Calculated properties

We ran HSE06 on HfZrPt4Ni2 in I4/mmm and found that its E_f is -1.01 eV per atom.
When Cu2CdSnS2Se2 in Fmm2 is calculated with MS1 (remark: doubtful: it includes the strain energy of another functional's geometry), the E_f is -0.35 eV per atom.